Calculated properties

HSE06-D3(BJ)//r2SCAN+rVV10 run on a-Ta₂O₅ with a surface OH coverage of 4.7 per nm², reaction O-H* + MoO2(acac)2 → O-MoO(OH)(acac)2* (MoO2(acac)2 = bis(acetylacetonato)dioxomolybdenum), 1.27 nm² of surface per supercell (remark: not checked against measurements; one patch of a glass that a learned potential made; the slab has a lower form) finished: adsorbed-product state energy with respect to the isolated reactants = -0.89 eV
scalar-relativistic ωB97M-V run on single gas-phase pair of neutral F and Ba atoms, lowest state found, E(AB) − E(A) − E(B) (remark: not checked against measurements) finished: interaction energy ΔE_int at 0.2 Å = 8943.3 eV, interaction energy ΔE_int at 0.25 Å = 5502.9 eV, interaction energy ΔE_int at 0.3 Å = 3645.0 eV, interaction energy ΔE_int at 0.35 Å = 2540.0 eV, interaction energy ΔE_int at 0.4 Å = 1806.2 eV, interaction energy ΔE_int at 0.45 Å = 1303.5 eV